crystal & space group & case & method & remark & result & experimental value \\
\hline
AuAl & Pnma & - & MACE-MPA-0 (machine-learned potential) & - & E_f -0.40 eV atom⁻¹ & AuAl (β): formation enthalpy = -77.4 kJ/mol \\
face-centered cubic Pd & - & - & SevenNet-0 (machine-learned potential) & - & longitudinal wave speed cL in a polycrystal 4.423 km/s; shear sound speed (polycrystalline) 1.974 km/s; Debye characteristic temperature from elastic data 266.1 K & longitudinal speed of sound = 4372 m/s, or 4.372 km/s (polycrystal, 293 K), transverse speed of sound = 1900 m/s (fcc), Debye temperature = 275 K \\
GeSi4C & P3m1 & neutral vacancy on the Si sublattice (V(Si)) (next to 1 Ge and 3 Si), 24-atom host supercell & r2SCAN & - & density of states within about 0.4 eV of the Fermi energy 0.202 states/eV per atom & - \\
Cs4Sb3As2P & Cm & - & PBE & - & electron effective mass m* 0.69 m0 & - \\
GaAlNP(11-20) surface & P3m1 & 7.0-Å-thick slab & PET-OMat-S (machine-learned potential) & - & surface formation energy 0.39 J m-2 & - \\
AgCl & - & (001) slab, ca. 11 Å thick & PBEsol & - & ionization potential (IP) 5.45 eV & - \\
SnGeSeTe & Pmc2_1 & two-dimensional structure, 2-layer-thick film & LDA & - & calculated E_gap 0.69 eV & - \\
wurtzite CdS(11-20) surface & - & 6.3-Å-thick slab & revPBE & - & ionization potential (IP) 6.04 eV & CdS (P63mc): ionisation energy = 7.21 eV \\
α-Mg3Sb2 & - & neutral vacancy on the Mg sublattice (V(Mg)) (7-fold site), 30-atom cell, Mg-rich growth conditions & SevenNet-0 (machine-learned potential) & - & E_f 0.80 eV & - \\
monoclinic AlNbO4 & C2/m & (100) surface, 17.4 Å film & PET-OMAD-S (machine-learned potential) & - & surface formation energy 1.49 J m-2 & - \\
Mo2SSe3 & P3m1 & Nb on the Mo site (Nb(Mo)) (next to 6 Se), site fraction 1/8 & PBE+D3(BJ) & - & length of lattice vector a 3.264 angstrom; cell length c 12.43 angstrom; doped-site bond distance d_avg, averaged over the 6 nearest neighbours 2.552 angstrom; atomic volume change ΔΩ/Ω0 0.411 % & - \\
Ga5AlAsSb5 & Cm & - & PBEsol & doubtful: it includes the strain energy of another functional's geometry & E_f -0.12 eV atom⁻¹ & - \\
HfTi2N3 & I4/mmm & B on the N site (B(N)) (next to 4 Hf and 2 Ti), site fraction 1/15 & r2SCAN & - & density of states within about 0.4 eV of the Fermi energy 0.376 states/eV per atom & - \\
Ga4AsPSb2 & Pm & neutral antisite P on the Ga sublattice (P(Ga)) (site 1 of 4), 32-atom supercell, referenced to the pure elements & r2SCAN & - & E_f 2.26 eV & - \\
Ga3FeO6 & R3 & - & SCAN & doubtful: it includes the strain energy of another functional's geometry & E_f -1.97 eV atom⁻¹ & - \\
Pt2InAs(100) surface & Pmn2_1 & 3.7-Å-thick slab & PBE & doubtful: it includes the strain energy of another functional's geometry & surface formation energy 0.66 J m-2 & - \\